First-principles data

formula, case, theory, Al rise (t = 35.61 fs) [Å], Al rise (t = 43.07 fs) [Å], Al rise (t = 50.5 fs) [Å], Al rise (t = 59.88 fs) [Å], Al rise (t = 68.67 fs) [Å], Al rise (t = 79.17 fs) [Å]
AlN(10-10) terminated by one F per surface Al atom and one H per surface N atom, "recoil ejection of Al from the surface, kick along the outward normal to the Al atom, which has 4 Al-N bonds to the surface and lies 2.45 Å below the highest atom, 0.93 nm² cell at 0 K, one trajectory after a recoil of 23.61 eV", r²SCAN molecular dynamics, 3.54, 4.05, 4.51, 5.05, 5.51, 6.02